| Crystal | Space group | Functional | Electron mobility at 600 K (AMSET) [cm2/V·s] | (S²σ)_max (n-type, T = 600 K, AMSET) [μW/(cm K²)] | AMSET-predicted Seebeck coefficient α at 600 K for 10¹⁹ cm⁻³ electron doping [μV K⁻¹] | Peak n-type ZT at 600 K with an assumed lattice thermal conductivity | AMSET-calculated n-type mobility at 600 K along the axis with the second-highest mobility [cm2/V·s] | 1/τ_POP (electrons, pure crystal, 600 K) [per ps] |
|---|---|---|---|---|---|---|---|---|
| chalcopyrite lithium gallium telluride | I-42d | AMSET without the carriers' screening of phonons (r2SCAN's bands fitted to HSE06's, with spin-orbit coupling) | 12 | 14.1 | -471 | 0.61 | 14 | 138.0 |
| cubic Tl3TaSe4 (thallium tantalum selenide) | I-43m | AMSET without the carriers' screening of phonons (r2SCAN's bands fitted to HSE06's, with spin-orbit coupling) | 4 | 9.3 | -439 | 0.32 | 4 | 314.5 |
| rhombohedral HgGa4As4Se | R3m | AMSET without the carriers' screening of phonons (r2SCAN's bands fitted to HSE06's, with spin-orbit coupling) | 906 | 7.4 | -92 | 0.34 | 949 | 25.1 |
| orthorhombic Sr2La2O5 | Cmce | AMSET without the carriers' screening of phonons (r2SCAN's bands fitted to HSE06's, with spin-orbit coupling) | 3 | 1.8 | -387 | 0.10 | 3 | 547.8 |
| NaInS2 | R-3m | AMSET without the carriers' screening of phonons (r2SCAN's bands fitted to HSE06's, with spin-orbit coupling) | 16 | 7.4 | -360 | 0.33 | 18 | 254.9 |
| tetragonal Be2GeSiAs4 | I-4 | AMSET without the carriers' screening of phonons (r2SCAN's bands fitted to HSE06's, with spin-orbit coupling) | 257 | 17.2 | -266 | 0.72 | 283 | 16.8 |
| Sb2S3 | Pnma | AMSET without the carriers' screening of phonons (r2SCAN's bands fitted to HSE06's, with spin-orbit coupling) | 11 | 8.0 | -396 | 0.38 | 6 | 253.2 |
| kesterite-type copper zinc germanium sulfide | - | AMSET without the carriers' screening of phonons (r2SCAN's bands fitted to HSE06's, with spin-orbit coupling) | 114 | 10.5 | -256 | 0.43 | 114 | 44.1 |